Within HSE06, Ca3Ag2Sn2P4 in P-3m1 (remark: doubtful: it includes the strain energy of another functional's geometry) is found to have a ΔH_f of -0.62 eV per atom.